Within DFT (r2SCAN), the (100) surface of Ta2NbO6 (space group P42/mnm) (9.9 Å film) is found to have an E_surf of 1.35 J/m².